Mn substituting for Ni at the coincidence interface of NiAl(110) with O-terminated α-quartz SiO2(0001), one solute atom per 1.74 nm², matched at 15:8 surface cells, rotated by 30°, SiO2 strained by 2.9% and 0.8% | DFT (r2SCAN) (remark: not checked against measurements; an idealized interface, with no sites tried inside the SiO2; the partner has distorted; the conductor would break within itself first; the fracture surfaces are metastable; the bare oxygen-rich face may have a lower form) | ΔE_FS of a substitutional solute, bulk NiAl site to NiAl fracture surface (negative if bound) -2.03 eV
Si substituting for Ni at the coincidence interface of NiAl(110) with Si-terminated 3C-SiC(111), 1.16 nm² of interface per solute atom, surface cell ratio 10:14, relative rotation 10.9°, residual SiC strain 1.4% / -0.6% | DFT (r2SCAN) (remark: not checked against measurements; an idealized interface, with no sites tried inside the SiC; includes a transfer of charge that parted faces wouldn't have) | free-surface segregation energy E_seg^FS (solute on the SiC fracture surface, referenced to a substitutional site in bulk NiAl, negative if bound) -1.69 eV
P-for-Ni substitution at the coincidence-type interphase boundary between (110)-oriented NiAl and (0001)-oriented Ru, one solute atom per 0.93 nm², with Ru strained -0.2% and -2.2% to fit a 8:15 surface-cell match at 30° rotation | DFT (r2SCAN) (remark: not checked against measurements; an idealized interface, with no sites tried inside the Ru; the conductor would break within itself first) | ΔE_FS of a substitutional solute, bulk NiAl site to NiAl fracture surface (negative if bound) -2.02 eV
Ni substituting for Al at the metastable form of the coincidence interface of NiAl(110) with N-terminated wurtzite AlN(000-1), Γ = 1/0.93 nm⁻² (antisite atoms), 8:11 surface-cell registry, azimuthal rotation 12.4°, AlN strained 3.7% and -2.7% | DFT (r2SCAN) (remark: not checked against measurements; an idealized interface, with no sites tried inside the AlN; the clean interface may be only metastable; the conductor would break within itself first; the fracture surfaces are metastable) | antisite segregation energy to the free NiAl fracture surface relative to a substitutional site in bulk NiAl (negative if bound) -0.32 eV